First-principles data

- hexagonal Pd2Ge (P-62m, #189): DFT (PBEsol) average DOS within approximately ±0.2 eV of the Fermi level 0.218 states/eV per atom